First-principles data

Formula  Case  Functional  Remark  Barrier to permeation (highest point of the easiest path through the glass, relative to the free gas) [eV]  Barrier to diffusion (highest point of the easiest path through the glass, relative to the lowest site) [eV]
a-SiO₂  one HCl molecule, at one supercell's bottleneck, ringed by 7 Si and 7 O atoms and centred 2.22 Å from the nearest atom of the empty host, with a closest H–O contact of 2.04 Å  r2SCAN on r2SCAN+rVV10 geometries  not checked against measurements; a learned potential made the glass  1.62  1.80